First-principles data

r2SCAN+rVV10 run on Al2Zn12AgCs (No. 189) (remark: with most of the surface rearranged) finished: mean surface energy of the equilibrium shape = 0.56 J/m², share of the equilibrium shape on its main form of face = 55 %, flatness of the equilibrium shape = 1.85, elongation of the equilibrium shape = 1, sphericity of the equilibrium shape = 0.84, formation energy of a 5 nm particle = 0.096 eV per atom